First-principles data

With LDA, we obtain for tetragonal BiAlO2S (space group P4mm) a bulk modulus of 119 GPa. With MACE-MPA-0 (machine-learned potential), we obtain for hexagonal Ca2Cu2PAs (space group P-6m2) a bulk modulus of 69 GPa. Calculations on orthorhombic In5NAs4 (space group Imm2) with PET-OMat-S (machine-learned potential) yield a bulk modulus of 54 GPa. With MACE-MPA-0 (machine-learned potential), we obtain for cubic calcium aluminum lead oxide Ca6AlPbO2 (space group Fm-3m) a bulk modulus of 50 GPa. With PET-OMAD-S (machine-learned potential), we obtain for hexagonal titanium niobium nitride TiNb2N3 (space group P63mc) a bulk modulus of 220 GPa. Calculations on hexagonal titanium ruthenium tungsten nitride TiRuWN3 (space group P-6) with MACE-MPA-0 (machine-learned potential) yield a bulk modulus of 279 GPa. Calculations on monoclinic Au8MnCu3 intermetallic (space group C2/m) with SevenNet-0 (machine-learned potential) yield a bulk modulus of 132 GPa. Calculations on tetragonal MoCu2 intermetallic (space group I4/mmm) with PET-OMat-S (machine-learned potential) yield a bulk modulus of 170 GPa. Calculations on hexagonal Mg3Sc3Au2 intermetallic (space group P-62m) with GGA-PBEsol yield a bulk modulus of 73 GPa. Calculations on tetragonal Fe6SbSi (space group P4/mmm) with PET-OMat-S (machine-learned potential) yield a bulk modulus of 177 GPa. Calculations on rhombohedral Zn4S2SeTe (space group R3m) with PET-MAD-S 1.6 (machine-learned potential) yield a bulk modulus of 62 GPa. Calculations on trigonal CsCdSbCl6 (space group P312) with PET-OMat-S (machine-learned potential) yield a bulk modulus of 13 GPa. Calculations on hexagonal strontium palladium antimonide SrPdSb (space group P-6m2) with PET-OMAD-S (machine-learned potential) yield a bulk modulus of 54 GPa. With LDA, we obtain for cubic nickel aluminum germanide Ni4AlGe3 (space group Im-3m) a bulk modulus of 171 GPa. Calculations on tetragonal Al5P4As (space group I-4) with PET-OMat-S (machine-learned potential) yield a bulk modulus of 80 GPa. Calculations on tetragonal Ba2Co2OSe2F2 (space group I4/mmm) with GGA-PBEsol yield a bulk modulus of 73 GPa.